Simulation summary

MACE-MPA-0 (machine-learned potential) predicts that Be₃Cu₅S₆Se₂ (P3m1) has a compression modulus of 76 GPa.
GGA-PBEsol predicts that Ca₄H₆BrCl (C2/m) (biaxially strained by -0.75% in the (010) plane) has a strain energy of 0.473 meV per atom and an average in-plane stress (tensile positive) of -0.735 GPa.
PET-OMat-S (machine-learned potential) predicts that ε-tetramanganese nitride (+1% axial strain in the [001] direction) has a strain energy of 1.010 meV per atom and a uniaxial stress σ (positive in tension) of 3.186 GPa.
r2SCAN+SOC gives Mo3N (P6322) an E_form of -0.21 eV/atom.